DFT results

Compound	Space group	Case	Functional	Result
RbMoTeO6	P-31c, no. 163	-	PBEsol	density of states within about 0.4 eV of the Fermi level 0.170 states/eV per atom; energy relative to the P312 order -0.008 meV/atom
V15Nb	Cmmm, no. 65	-	PBEsol	density of states within about 0.4 eV of the Fermi level 1.593 states/eV per atom
Y2V2O7	Fd-3m	-	PBEsol	density of states within about 0.4 eV of the Fermi level 0.478 states/eV per atom; spin polarisation near the Fermi level 97.93 %; largest spin moment on one atom 0.812 μB
IrIn2BiO8	Cmmm, no. 65	(001)-plane biaxial strain: +1.6%, cell clamped out of plane	BEEF-vdW	density of states within about 0.4 eV of the Fermi level 0.211 states/eV per atom; spin polarisation near the Fermi level 19.74 %; largest spin moment on one atom 1.001 μB